- BiTeS3 (space group P2_1/m), (10-2) slab: r²SCAN+rVV10 (remark: perhaps lowered by a distortion) surface energy 0.13 J/m2
- Pd2NbAl (space group Fm-3m), (111) surface: r2SCAN meta-GGA surface energy 1.69 J/m2
- calcium platinum oxide Ca2PtO4 (space group Pbam), (111) slab: r2SCAN meta-GGA surface energy 1.52 J/m2
- Sc3BO6 (space group Pnma), (110) surface: r²SCAN+rVV10 surface energy 1.65 J/m2
- Ti2MnB2 (space group P4/mbm), (211) surface, no spin: r2SCAN meta-GGA surface energy 3.44 J/m2
- Sc3Ir4Al (space group Pmmm), (111) surface: r2SCAN meta-GGA surface energy 2.20 J/m2
- lanthanum magnesium nitride La3MgN (space group Pm-3m), (211) slab: r2SCAN meta-GGA surface energy 0.89 J/m2
- La-Hf-Pd compound LaHfPd6 (space group P4/mmm), (112) slab: r2SCAN meta-GGA surface energy 1.50 J/m2
- lithium ruthenium fluoride LiRuF6 (space group R-3), (01-12) slab: r2SCAN meta-GGA surface energy 0.15 J/m2
- Ca2Fe2N3 (space group C2/m), (111) surface: r2SCAN meta-GGA surface energy 1.13 J/m2
- samarium chromium sulfide SmCrS3 (space group Pnma), (101) slab: r²SCAN+rVV10 surface energy 0.90 J/m2
- SrIr2GaSi (space group P4/nmm), (100) surface: r2SCAN meta-GGA surface energy 1.37 J/m2
- Zn4Se3S (space group R3m), (11-23) surface: r²SCAN+rVV10 surface energy 0.73 J/m2
- sodium hafnium telluride Na2HfTe3 (space group C2/m), (131) slab: r2SCAN meta-GGA surface energy 0.25 J/m2
- Sc9Cd3O2 (space group P-3m1), (0001) surface: r2SCAN meta-GGA surface energy 1.27 J/m2
- wurtzite GaP, (11-20) slab: r²SCAN+rVV10 surface energy 0.95 J/m2; vs observed: GaP (zinc-blende, F-43m): surface energy = 1.9 J/m² ((110) face)
- spinel CdAl2S4, (311) slab: r2SCAN meta-GGA surface energy 0.61 J/m2
- Tb-Pd-Cu compound TbPd2Cu3 (space group P6/mmm), (11-22) slab: r2SCAN meta-GGA surface energy 1.64 J/m2
- Pd-Ag-Bi compound Pd3AgBi (space group P2_1/m), (101) slab: GGA-PBEsol surface energy 1.16 J/m2
- MgNiAs2O7 (space group P2_1/c), (110) slab: r²SCAN+U surface energy 0.77 J/m2
- indium sulfide In4S (space group I4/m), (110) slab: r²SCAN+rVV10 (remark: perhaps lowered by a distortion) surface energy 0.37 J/m2
- GaAlSb2 (space group R3m), (01-18) surface: r2SCAN meta-GGA surface energy 0.61 J/m2
- Mo2MnB2 (space group P4/mbm), (221) surface: r2SCAN meta-GGA surface energy 3.27 J/m2
- Sr2GeTe2S2 (space group P21/m), (011) surface: r²SCAN+rVV10 surface energy 0.41 J/m2